{"compound": "Mn₂Fe(100) surface", "space_group": "C2/m, #12", "system": "film 8.6 angstroms in thickness", "method": "DFT-PBEsol", "remark": "doubtful", "net magnetic moment μ [Bohr magnetons per atom]": 0.2}
{"compound": "ZrRuAl", "space_group": "P31m, #157", "method": "BEEF-vdW", "DOS near E_F (about ±0.4 eV) [states/eV per atom]": 0.696}
{"compound": "Fe₃Ir₃Co₈", "space_group": "Cmmm, #65", "method": "SevenNet-0 (machine-learned potential)", "incompressibility [GPa]": 206}
{"compound": "Zr3PdNiCuAl3", "space_group": "P-6", "method": "rVV10", "remark": "doubtful: it includes the strain energy of another functional's geometry", "enthalpy of formation [eV/atom]": -0.6}